r²SCAN with HSE06 band edges predicts that Mg at an interstitial site in zincblende GeSi (F-43m) (remark: a lower state may be missing; a further charge may be stable) has a highest stable charge of 2 e and a lowest stable charge of 1 e.
r²SCAN with HSE06 band edges gives B-site Sn in c-BP (remark: a further charge may be stable; this method missed its lab check) a highest stable charge of 1 e and a lowest stable charge of 0.00 e.